{"compound": "hexagonal ErPdAl", "method": "r2SCAN", "spectral width of the indefinite-permittivity range [eV]": 0.00, "mean imaginary part of the interband dielectric function from 800 to 2500 nm": 31}